formula; symmetry; method; volume per atom [Å³ per atom]
In2CdSrGe; I4mm, no. 107; LDA; 24.9